DFT results

Task: estimate the r2SCAN result for substitutional Ir on the Zr site in amorphous Ni₅₀Zr₅₀ (averaged over sites) (remark: this method missed its lab check; a learned potential made the glass; some hops differ from the host atom's; only 1 site gave a value; sites were chosen for an easy hop of the host's atom).
Answer: activation energy of the vacancy hop relative to that of Zr itself (difference in barriers minus vacancy binding) 0.87 eV

Task: estimate the r2SCAN result for substitutional Ir on the Zr site in amorphous Zr₄₁Si₁₁N₄₈ (averaged over sites) (remark: not checked against measurements; a learned potential made the glass; some hops don't start from their lowest state; other atoms move most in some hops; some hops differ from the host atom's; only 2 sites gave a value; sites were chosen for an easy hop of the host's atom).
Answer: activation energy of the vacancy hop relative to that of Zr itself (difference in barriers minus vacancy binding) -1.35 eV

Q: What does PBEsol on r²SCAN geometries give for W on Zr's site in amorphous Ru50Zr50 (mean over sites) (remark: the same calculation in r2SCAN missed its lab check; a learned potential made the glass; only 1 site gave a value; sites were chosen for an easy hop of the host's atom)?
A: The activation energy of the vacancy hop relative to that of Zr itself (difference in barriers minus vacancy binding) is 0.50 eV.

Task: estimate the PBEsol on r²SCAN geometries result for Ru on Zr's site in amorphous Ru50Zr50 (mean over sites) (remark: the same calculation in r2SCAN missed its lab check; a learned potential made the glass; only 1 site gave a value; sites were chosen for an easy hop of the host's atom).
Answer: activation energy of the vacancy hop relative to that of Zr itself (difference in barriers minus vacancy binding) 0.51 eV